Within r²SCAN, trigonal Ba8Ti3Nb4O24 (P3m1, #156) is found to have an electrons per atom (filled shells, Ba 5p) of 5.9, a band centre from the valence band top (filled shells, Ba 5p) of -10.45 eV, an electrons per atom (filled shells, Ti 3d) of 2.0, a band centre from the valence band top (filled shells, Ti 3d) of -2.98 eV, an electrons per atom (filled shells, Nb 4d) of 2.6 and a band centre from the valence band top (filled shells, Nb 4d) of -3.46 eV. tetragonal Ba2Ti2O5 (P4/mmm, #123) was studied in r2SCAN+U, where its electrons per atom (filled shells, Ba 5p) equals 5.9, its band centre from the Fermi level (filled shells, Ba 5p) equals -13.20 eV, its electrons per atom (filled shells, Ti 3d) equals 2.1, its band centre from the Fermi level (filled shells, Ti 3d) equals -4.16 eV, its electrons per atom (filled shells, O 2p) equals 5.0 and its band centre from the Fermi level (filled shells, O 2p) equals -4.93 eV. tetragonal La10Ge4N3 (I4/mmm, #139) was studied in r²SCAN, where its electrons per atom (filled shells, La 5d) equals 1.8, its band centre from the Fermi level (filled shells, La 5d) equals -2.14 eV, its electrons per atom (filled shells, La 4f) equals 0.2, its band centre from the Fermi level (filled shells, La 4f) equals -1.97 eV, its electrons per atom (filled shells, Ge 4s) equals 1.4 and its band centre from the Fermi level (filled shells, Ge 4s) equals -7.98 eV. Within r²SCAN, Na2Mo2O5(SeO3)2 (C2/c) is found to have an electrons per atom (filled shells, Mo 4d) of 3.4, a band centre from the valence band top (filled shells, Mo 4d) of -4.14 eV, an electrons per atom (filled shells, Se 4p) of 2.1, a band centre from the valence band top (filled shells, Se 4p) of -4.65 eV, an electrons per atom (filled shells, O 2p) of 4.8 and a band centre from the valence band top (filled shells, O 2p) of -2.51 eV.